HSE06 predicts that SmNaO2 in No. 15 (remark: 4f levels left out) has a computed smallest valence-to-conduction band separation at the same k-point of 5.40 eV.

HSEsol gives ThRb2I6 in No. 225 a computed smallest valence-to-conduction band separation at the same k-point of 3.81 eV, a ρ of 4.59 g/cc and an energy above the convex hull of competing phases of 27 meV per atom.

HSEsol predicts that Zn2TeS in No. 122 has a computed smallest valence-to-conduction band separation at the same k-point of 2.48 eV, a ρ of 5.19 g/cc and an energy above the convex hull of competing phases of 37 meV per atom.

HSE06 predicts that Cu2S in No. 2 has a computed smallest valence-to-conduction band separation at the same k-point of 1.64 eV. In the lab, Cu2S (γ (chalcocite), P21/c) shows a smallest direct gap of 1.83 eV (film, 300 K, transmission and reflection).